Computed values

GW (G0W0 from PBE) predicts that BN [F-43m] (+1% isotropic strain within the (001) plane) has a computed band gap of 5.7 eV. In the lab, unstrained BN (zincblende, F-43m) shows a band gap of 6.4 eV (300 K, indirect).

r2SCANh predicts that H2TeO3 [P1] has a computed band gap of 4.7 eV.

LDA gives BaCuSnO4 [I4mm] (at 8 GPa) a computed band gap of 0.0 eV.

PBE gives NiPtRu2Ge4 [Pm] (-0.8% isotropic strain within the (001) plane) a computed band gap of 0.0 eV.

LDA predicts that Al2CuPt [P2/m] (+3% biaxial (001) strain at constant perpendicular cell length) has a computed band gap of 0.0 eV.

HSE06@PBE predicts that AgNaO [I4/mmm] (initial space group I4/mmm) has a computed band gap of 2.4 eV.

GW (G0W0 from PBE) predicts that tetragonal ZrO2 (at a pressure of 6 GPa) has a computed band gap of 5.5 eV. Experiment gives ZrO2 (tetragonal, P42/nmc) at ambient pressure a band gap of 5.8 eV.

r2SCAN predicts that Si3GeSn2 [Imm2] (+1% isotropic strain within the (001) plane) has a computed band gap of 0.0 eV.

HSE06@PBE gives fluorite-type SiO2 [Fm-3m] a computed band gap of 3.3 eV. In the lab, SiO2 (amorphous, fused silica) shows a band gap of 9.0 eV (298 K).

HSE06@PBE gives AlGaSb2 [P-4m2] (-3% biaxial (001) strain at constant perpendicular cell length) a computed band gap of 1.0 eV.

PBE0@PBE predicts that MoWO6 [Pm] (-2.4% [010] uniaxial strain) has a computed band gap of 4.0 eV.

PBEsol gives a two-dimensional (2D) nanosheet of Ta2PdS4Se2 a computed band gap of 0.0 eV.

LDA predicts that Ti3WSe2Te6 [P3m1] (in the unit cell of WMo3Se2Te6) has a computed band gap of 0.0 eV.

GW (G0W0 from PBE) gives LiYOSe [P3m1] (in the unit cell of YLiOTe) a computed band gap of 2.3 eV.

SCAN predicts that GaInCu2O4 [P-3m1] (+1% [0001] uniaxial strain) has a computed band gap of 0.7 eV.

HSE06@PBE gives Zr3HfS8 [I-42m] a computed band gap of 2.0 eV.